DFT results

Calculations on a surface Al atom (bonded to 3 N, and to N of the adsorbate; 0.1 Å above the adsorbate-free surface's top heavy atom; Al-N 1.81 to 1.93 Å, Al-adsorbate N 1.93 Å) beside reacted Sn(NMe2)4 (split into C4H12N2Sn (on Al and N), C2H6N (on Al and N) and C2H6N (on Al)) on bare AlN(10-10) surface (coverage 0.59 per nm²) with r²SCAN ΔSCF on r²SCAN+rVV10 geometries (remark: its lab check passed, but had no case like this; its calibration, in a metal, may not carry over; other products may be lower) yield a BE(Al 2p3/2) relative to E_vac of the surface prior to adsorption (single-line experimental calibration) of 77.26 eV.
With LAK on r²SCAN geometries, we obtain for a Zn atom (bonded to 4 O at 1.91 to 2.01 Å) (the lower in coupling of 2 such) in amorphous In-Ga-Zn oxide (In:Ga:Zn = 5:1:6) (defect-free, quenched sample 7) (remark: such values missed their lab check; a learned potential made the glass) a C_Q (e²qQ/h) of ⁶⁷Zn of 18.8 MHz.
Calculations on W_{i} diffusion in molybdenum monophosphide (MoP) (P-6m2, #187) with optB86b-vdW on r²SCAN geometries (remark: not checked against measurements; a lower path may be missing) yield an in-plane migration barrier, (001) plane of 0.63 eV, an upper bound on the 3D migration barrier of 0.71 eV, a dissolution energy of W at the rate-limiting saddle point (reference: bulk tungsten) of 8.53 eV and a migration barrier for purely interstitial diffusion, without occupying a host lattice site of 0.41 eV.
With rev-vdW-DF2, we obtain for the reaction Ni(acac)2* → Ni(CH3C(O)CHC(CH2)O)(acac)* + H* on Ni/Si-terminated NiSi(111) precovered with 2.6 N(CH3)2 per nm² (1.54 nm² cell, acac: acetylacetonate) (remark: this method missed its lab check on clean surfaces' barriers; the layer rearranges into a higher form than its reference, and a lower one may exist; an adsorbed state may be short-lived; a lower path, on which other bonds change too, may exist; only an estimate, as no saddle converged) a forward activation barrier from the adsorbed reactant of 1.50 eV.
With hybrid DFT (HSE06), we obtain for a complex of a La-on-Zr substitution and a Ga-on-Hf substitution (La_{Zr}–Ga_{Hf}) in hafnium zirconate (HfZrO4) (Pc, #7) (polar orthorhombic phase, Hf and Zr in alternate (001) planes, charge -1, spin 1/2, about C1 symmetry, nucleus: Ga with 5 O at 1.89 to 2.10 Å, part of the defect, 2.69 Å from the atom with the most spin) (remark: this charge is never the stable one) a ⁶⁹Ga nuclear quadrupole coupling eQV_zz/h of 15.3 MHz, an asymmetry parameter η of 0.70, a N↑ − N↓ in the atom's Voronoi cell of -0.005 electrons, an integrated s spin density inside the atomic PAW sphere of -0.002 electrons and an atomic p spin population ρp (PAW sphere) of -0.004 electrons.
Calculations on an O atom (bonded to 2 In, 1 Ga and 1 Zn; 3.06 Å from the defect) at an O vacancy holding one H (charge +1; as H on metal; the missing O was bonded to 1 In and 3 Zn; nearest metals Zn at 1.9 Å, Zn at 2.3 Å, Zn at 2.5 Å, In at 2.8 Å and Zn at 3.8 Å) in amorphous In-Ga-Zn oxide (In:Ga:Zn = 2:1:2) with DFT (r2SCAN) (remark: such values missed their lab check; a learned potential made the glass) yield a ¹⁷O C_Q of -2.03 MHz and an electric field gradient asymmetry parameter of 0.30.
With DFT (PBEsol), we obtain for a (001)-oriented surface of iron palladium (FePd) (P4/mmm, #123) (L10 structure, 18.6 Å slab, relaxed in the 1×1 cell, cut between atomic planes 1.86 Å apart, with Fe outermost on one side and Pd on the other, on the side cut with Pd outermost, for the outermost Pd atom) an out-of-plane displacement Δz from the bulk site (positive outward) of -0.07 angstrom, a displacement parallel to the surface from the ideal bulk site of 0.00 angstrom, a Bader charge of -0.30 e, a minimum Pd-Fe distance of 2.594 angstrom and an atomic moment μat of 0.32 Bohr magnetons.
With HSE06-D3(BJ)//r²SCAN+rVV10, we obtain for the reaction Y(HCOO)* + F* + HCOOH(g) → Y(HCOO)2* + HF(g) at a top Y atom (originally bonded to 8 F) on YF3(010) (1.66 nm² cell) (remark: not checked against measurements) an energy of reaction for ligand uptake of -0.20 eV.
Calculations on He_{i} diffusion in tungsten monocarbide (WC) (P-6m2, #187) (in the fastest direction, along [001]) with r²SCAN+rVV10 + harmonic transition-state theory on rescaled r²SCAN geometries and vibrations (remark: not checked against measurements) yield a base-10 logarithm of the diffusivity D (m²/s) at 100 °C of -22.9, a base-10 logarithm of the diffusivity D (m²/s) at 400 °C of -15.5, a base-10 logarithm of the diffusivity D (m²/s) at 800 °C of -12.0, an activation energy for diffusion from the Arrhenius slope at 400 °C of 1.23 eV and a log10 of the diffusion pre-exponential factor D0 (m²/s) at 400 °C of -6.3.
Calculations on oxygen interstitial near the heterointerface of an amorphous Al2O3 film on amorphous In3GaZn2O8 (5.0 Å into the amorphous Al2O3 from interface 2, bonded to 2 Al + 1 O at charge 0, bonded to 3 Al at charge -2) with hybrid DFT (HSE06) (remark: one site in one model; a metastable level; its depth differs with its charge; this method missed its lab check; includes rebonding) yield a vertical charge transition level above the VBM of amorphous In3GaZn2O8 (charge -1 → -2) of 2.90 eV, an E_rel (q: -1 → -2, after the vertical transition) of 1.97 eV and a ΔQ (-1/-2) of 9.3 amu^½ Å.
With PBEsol on HSE06 geometries, we obtain for Sn on Ga's site next to a vacancy of Ga in wurtzite GaN (P63mc) (charge 0, spin 1, about Cs symmetry, nucleus: Ga with 4 N at 1.92 to 1.96 Å, 1.92 Å from the atom with the most spin, mean of 2 alike) a ⁶⁹Ga nuclear quadrupole coupling eQV_zz/h of 11.0 MHz and a N↑ − N↓ in the atom's Voronoi cell of -0.002 electrons.
With r²SCAN+rVV10, we obtain for rock salt Zn0.67Mg0.33O with S on 8.33% of the anion sites (stress-free, one quasi-random Zn32Mg16O44S4 cell) an average QTAIM atomic charge of Zn of 1.28 e, an average QTAIM atomic charge of Mg of 1.75 e, an average QTAIM atomic charge of O of -1.47 e and an average QTAIM atomic charge of S of -1.05 e.
Calculations on Zn on La's site in hexagonal La2O3 (P-3m1) (charge -2, spin 1/2, about Cs symmetry, nucleus: Zn with 3 O at 2.13 to 2.14 Å, part of the defect and with the most spin) with hybrid DFT (HSE06) (remark: this charge is never the stable one; the isotropic part lacks core polarization) yield an isotropic hyperfine coupling constant of ⁶⁷Zn of 846 MHz and an axial hyperfine parameter b(⁶⁷Zn) (where A∥ = a + 2b) of 9.20 MHz.
Calculations on an O vacancy close to the o-HfO2(100)/a-SiO2 heterointerface (5.9 Å into the amorphous SiO2 from interface 2, at a site bonded to 2 Si) with hybrid DFT (HSE06) (remark: one site in one model; a metastable level; this method missed its lab check) yield a trap level Et(+2/+1) referenced to EV of orthorhombic HfO2 of 2.35 eV, a thermodynamic (+2/+1) charge-state transition level below the CB minimum of orthorhombic-phase HfO2 of 3.68 eV, a (+2/+1) charge transition level above the VBM of amorphous SiO2 of 2.86 eV, an Ec − E(+2/+1), amorphous SiO2 of 4.61 eV, a trap level Et(+1/0) referenced to EV of orthorhombic HfO2 of 0.71 eV and a thermodynamic (+1/0) charge-state transition level below the CB minimum of orthorhombic-phase HfO2 of 5.32 eV.
Calculations on interstitial S in W (Pm-3n) (most stable site, S next to 5 W, S taken from H2S with release of H2) with RPBE on rescaled r²SCAN geometries (remark: not checked against measurements) yield an energy of solution ΔE_sol (ZPE not included) of 4.18 eV and a solution energy including r2SCAN zero-point energy of 4.14 eV.
Calculations on Hf on Y's site next to interstitial O in cubic Y2O3 (Ia-3) (charge 0, spin 1/2, on the Y site with 6 O at a mean 2.28 Å, about C1 symmetry, nucleus: O with 1 O at 2.16 Å, 1 Hf at 2.18 Å and 3 Y at 2.27 to 2.49 Å, 2.16 Å from the atom with the most spin) with r²SCAN on HSE06 geometries (remark: this charge is never the stable one; in a test radical the isotropic part was over 25% off the all-electron value) yield an isotropic hyperfine parameter a for ¹⁷O of -83.0 MHz and an anisotropic ¹⁷O hyperfine coupling constant b (A∥ = a + 2b) of -55.7 MHz.